wurtzite lithium fluoride was studied in r2SCAN (remark: the crystal is unstable), where its Vox vs. Li equals 6.28 V.
Within r2SCAN, antifluorite lithium telluride is found to have a Vox vs. Li of 1.79 V, an onset voltage of reduction relative to lithium of 0.00 V, a Li capacity of the first oxidation step of 379 mAh/g and a Li capacity of the first reduction step of 0 mAh/g.
KLi2F3 in Immm was studied in r2SCAN (remark: the crystal is unstable), where its Vox vs. Li equals 6.00 V and its onset voltage of reduction relative to lithium equals 0.55 V.